CaRu2PN in Cmcm | r²SCAN | L* 77 | CIELAB red-green coordinate a* 0.00 | CIELAB b* -1 | chroma C* 1
Al9LaRh2 in P6/mmm, hexagonal | r²SCAN | L* 83 | CIELAB red-green coordinate a* 2 | CIELAB b* 3 | chroma C* 4
BaGeRh in P21/c, monoclinic | r²SCAN | L* 71 | CIELAB red-green coordinate a* 3 | CIELAB b* -1 | chroma C* 3
Al4La3Pd4 in Immm, orthorhombic | r²SCAN | L* 77 | CIELAB red-green coordinate a* 2 | CIELAB b* 0.00 | chroma C* 2
Ag4BaMg8 in I4/mmm, tetragonal | r²SCAN | L* 88 | CIELAB red-green coordinate a* 1 | CIELAB b* 4 | chroma C* 4
Ga4La2PtRh3 in P-4m2, tetragonal | r²SCAN | L* 78 | CIELAB red-green coordinate a* -4 | CIELAB b* -1 | chroma C* 4
GaHf2Te4 in C2/m | r2SCAN+rVV10 | L* 66 | CIELAB red-green coordinate a* 6 | CIELAB b* 10 | chroma C* 11
Al2GaRu3 in Cmmm, orthorhombic | r²SCAN | L* 61 | CIELAB red-green coordinate a* 25 | CIELAB b* -10 | chroma C* 27
Hf3Pd in Cmcm, orthorhombic | r²SCAN | L* 80 | CIELAB red-green coordinate a* 1 | CIELAB b* 1 | chroma C* 1
Zr4InC2Sb in P-6m2 | r²SCAN | L* 77 | CIELAB red-green coordinate a* -1 | CIELAB b* 8 | chroma C* 9
Ca3P4Rh4 in I-43m, cubic | r²SCAN | L* 73 | CIELAB red-green coordinate a* 0.00 | CIELAB b* 7 | chroma C* 7
Au2Cu3Zn2 in C2/m, monoclinic | r²SCAN | L* 88 | CIELAB red-green coordinate a* 0.00 | CIELAB b* 18 | chroma C* 18
Ga3In3Mg in R-3, rhombohedral | r²SCAN | L* 96 | CIELAB red-green coordinate a* 0.00 | CIELAB b* 0.00 | chroma C* 0.00
BiRh4Sc3 in R-3m, rhombohedral | r²SCAN | L* 75 | CIELAB red-green coordinate a* -7 | CIELAB b* 10 | chroma C* 12
Ag5Ga8Zn in I-4, tetragonal | r²SCAN | L* 92 | CIELAB red-green coordinate a* 0.00 | CIELAB b* 1 | chroma C* 1
Hf2TiC3 in Pnma | r²SCAN | L* 72 | CIELAB red-green coordinate a* 1 | CIELAB b* 2 | chroma C* 2